Calculated properties

Q: What does HSE06 give for Pb at the Ag position in Ag2HgS2SnTe2 in Fmm2 (substitution level 1/8)?
A: The calculated widest gap near the Fermi level is 0.355 eV and the calculated gap between filled and empty levels is 0.000 eV.

Q: What does HSE06 give for As at the S position (site 1 of 5) in Cd2S5Te2Zn5 in R3m (substitution level 1/15) (remark: doubtful)?
A: The calculated widest gap near the Fermi level is 1.210 eV.

Task: estimate the r²SCAN+D3(BJ) result for the (110) surface of Mg2ZrTi in P4mm (6.3 Å film).
Answer: work function 3.48 eV

Q: What does PBEsol give for Bi2Sr3 in R-3?
A: The energy of formation is -0.94 eV/atom.

Task: estimate the HSE06 result for the neutral Ru vacancy in In5LaRu in P4/mmm (28-atom cell, μ_i = μ_i(pure element)) (remark: doubtful: it includes the strain energy of another functional's geometry).
Answer: defect formation energy 0.91 eV

Task: estimate the mBEEF result for a two-dimensional structure of PtSSe (remark: doubtful).
Answer: electron affinity 4.98 eV

Q: What does vdW-DF3-opt2 give for CuGeTi in Pnma (remark: doubtful: it includes the strain energy of another functional's geometry)?
A: The energy of formation is -0.46 eV/atom.

Task: estimate the PET-MAD-S 1.6 (machine-learned potential) result for a (001)-oriented Cu2Y3Zn4 surface in C2/m (22.7 Å thick film).
Answer: surface energy 1.08 J/m2

Q: What does HSE12s give for Ta2Sn3S2Se8 in P3m1?
A: The density of states within about 0.4 eV of the Fermi level is 0.269 states/eV per atom.

Task: estimate the HSEsol result for CaMgRu2O6 in P312 (remark: not the ground state).
Answer: largest spin moment on one atom 1.453 μB

Task: estimate the DD-r²SCANH result for InO3Sn in P-31m.
Answer: calculated band gap 3.02 eV

Task: estimate the PBEsol result for a (100)-oriented Fe2Si2U surface in I4/mmm (3.9 Å thick film).
Answer: largest spin moment on one atom 0.000 μB

Q: What does PBEsol give for the neutral Sc vacancy (14-fold site) in Ga3PdSc4 in P4/mmm (32-atom cell, μ_i = μ_i(pure element))?
A: The defect formation energy is 2.03 eV.

Task: estimate the mBEEF result for Pb at the P position (site 1 of 2) in CaP in P-62m (substitution level 1/18).
Answer: calculated widest gap near the Fermi level 0.419 eV and calculated gap between filled and empty levels 0.000 eV

Q: What does r²SCAN give for the neutral Pd vacancy (site 5 of 5) in MgPd12Sc3 in P4/mmm (32-atom supercell)?
A: The mean outward shift of the defect site's first shell of neighbours is -0.033 Å and the largest shift of a host atom is 0.066 Å.

Task: estimate the PBEsol result for Au substituting for Mo in β-MoB in Cmcm (25% Au).
Answer: density of states within about 0.4 eV of the Fermi level 0.377 states/eV per atom